Compound	Space group	Case	Functional	Remark	Result
dissociation of adsorbed SiCl$_{2}$F$_{2}$ into adsorbed SiCl$_{2}$F and adsorbed F on the Si-terminated (021) surface of ZrSi$_{2}$ (c < a < b setting)	-	-	harmonic transition-state theory on optB88-vdW//rev-vdW-DF2	the same calculation in rev-vdW-DF2 missed its lab check on barriers; DFT didn't follow the whole path	200 °C forward rate constant, log10(k/s⁻¹) 6.0; 300 °C forward rate constant, log10(k/s⁻¹) 6.9; 400 °C forward rate constant, log10(k/s⁻¹) 7.6; log10 k$_{b}$ (s⁻¹ per site, unit coverages) at 300 °C -0.6; log10 of the reactive sticking coefficient at 300 °C -6.1
RhSi	Pnma	chlorine in an interstitial position, host Si forced off its site and replaced there by Cl, exposed to 1 bar HCl + 1 bar H$_{2}$, compound formation suppressed	RPBE on rescaled r2SCAN geometries	not checked against measurements	log₁₀ c$_{eq}$ (dissolved Cl atoms per host atom, T = 100 °C) -86.8; log₁₀ c$_{eq}$ (dissolved Cl atoms per host atom, T = 400 °C) -50.4; log₁₀ c$_{eq}$ (dissolved Cl atoms per host atom, T = 800 °C) -33.4
Si-Si bond breaking in SiH$_{2}$-Si by F⁻/NH$_{4}$⁺ in water, edge site, ten-atom Si cage with H termination, (100)-face cluster model	-	with 3 extra water molecules treated explicitly, 1 mol L⁻¹ preassembled etchant, via an associative pathway	ωB97M-V/C-PCM//B3LYP-D4	this method missed its lab check	relative Gibbs energy of the pre-reactive complex (25 °C, separated reactants as zero) 38.5 kJ mol⁻¹; free energy of the Si–F bond-forming transition state TS1 relative to the isolated reactants at 25 °C 64.7 kJ mol⁻¹; ΔG for forming the first intermediate, an adduct, from the separate reactants at 25 °C 58.8 kJ mol⁻¹; ΔG(TS2, Si–Si cleavage) vs. separated reactants at 25 °C 91.9 kJ mol⁻¹; relative Gibbs energy ΔG of INT2 (bond cleaved, incoming group bound to the central atom, 25 °C, separated reactants as zero) 72.8 kJ mol⁻¹; G$_{rel}$ of TS3 (Si–O formation + H transfer, 25 °C, zero at isolated reactants) 96.6 kJ mol⁻¹
interstitial B at the coincidence interface of tetragonal MoSi2(110) with bcc Ta(110)	-	solute in its most stable interstice, coverage 1 atom per 1.06 nm², 3 surface cells matched to 7, twisted by 24.7°, Ta lattice strained 1.4% and -3.1%	r²SCAN	not checked against measurements; an idealized interface, with no sites tried inside the Ta	energy of the segregated solute minus that of the solute at an interstitial site in bulk MoSi$_{2}$ -2.24 eV
bixbyite In2O3	Ia-3	Cd on In's site, charge 0, spin 1/2, on the In site with 6 O at a mean 2.19 Å, about C2 symmetry, nucleus: Cd with 6 O at 2.14 to 2.35 Å, part of the defect, 2.14 Å from the atom with the most spin	r2SCAN on HSE06 geometries	the isotropic part lacks core polarization	¹¹¹Cd isotropic hyperfine coupling constant 437 MHz; axial part (A∥ − a$_{iso}$)/2 of the cadmium-111 hyperfine interaction 49.9 MHz
4H-SiC	P63mc	vanadium (V, which isn't a vacancy) on Si's site next to interstitial F, 4H polytype, charge -1, spin 1/2, on the hexagonal site of Si, about Cs symmetry, nucleus: V with 1 F at 1.89 Å and 4 C at 1.99 to 2.03 Å, part of the defect and with the most spin	r2SCAN on HSE06 geometries	-	Voronoi atomic spin population ρ 0.986 electrons
β-Si$_{3}$N$_{4}$(10-10) with 4.5 × 10¹⁴ NH$_{2}$/cm² and 4.5 × 10¹⁴ NH/cm²	-	etch step (*N)3SiF + HF(g) + HF(g) → (*N)2SiF2 + *NH + HF(g) (HF breaking the Si-N back bond, with a second HF as the proton's relay), 1.32 nm² surface cell	r2SCAN+rVV10	not checked against measurements	co-adsorption energy of the two reactant molecules (negative if bound) -1.07 eV; energy of the separated products relative to the separated reactants -0.49 eV; reaction energy ΔE at the most favourable site found (isolated reactants to isolated products) -0.69 eV
SiH2CH3 adsorbed on Si-terminated IrSi(011) (axes b < a < c) precovered with 4.4 PF3 per nm²	-	surface cell area 1.57 nm²	rev-vdW-DF2	-	Bader net charge Q$_{ads}$ 0.36 e; ΔWF on adsorption -0.20 eV; wavenumber of the stiffest harmonic adsorbate mode 3092 cm⁻¹